A Ga atom (bonded to 4 O; 3.86 Å from the defect) at interstitial H (charge -1; as H on metal; nearest metals Ga at 1.6 Å, Zn at 2.9 Å, Ga at 3.2 Å, In at 3.2 Å and Ga at 3.3 Å) in non-crystalline InGaZnO4 was studied in LAK on r2SCAN geometries (remark: such values missed their lab check; a learned potential made the glass; usually not the lowest form at this charge), where its quadrupole coupling C_Q of ⁷¹Ga equals 27.8 MHz.